Simulation summary

PBEsol ΔSCF on r2SCAN+rVV10 geometries gives a surface Ni atom (bonded to 4 Si, and to C of the adsorbate; 0.1 Å above the adsorbate-free surface's top heavy atom) beside reacted hexafluorobutadiene (split into C4F5 (on Ni and Si) and F (on Si)) on clean NiSi(010) slab (Miller indices referred to the Pnma cell with b shortest) (surface coverage 0.89 nm⁻²) (remark: its lab check passed, but had no case like this; the thin slab distorts; the surface is metastable, as it has a lower form; its calibration, in a metal, may not carry over; other products may be lower) a core-level Ni 2p3/2 binding energy (from the Fermi level, calibrated to one measured line) of 853.21 eV. RPBE ΔSCF on r2SCAN+rVV10 geometries predicts that a surface Ni atom (bonded to 6 Al and 4 Ni, and to Cl of the adsorbate; 0.2 Å below the adsorbate-free surface's top heavy atom; one of 2 alike) beside reacted SOCl2 (split into OS (on Al and Ni) and 2 × Cl (on Al and Ni)) on bare NiAl (110) substrate (surface coverage 1.08 nm⁻²) (remark: its lab check passed, but had no case like this; other products may be lower) has a core-level Ni 2p3/2 binding energy (from the Fermi level, calibrated to one measured line) of 852.52 eV and a core-level Ni 2p3/2 binding-energy shift (relative to the substrate's own line) of -0.36 eV.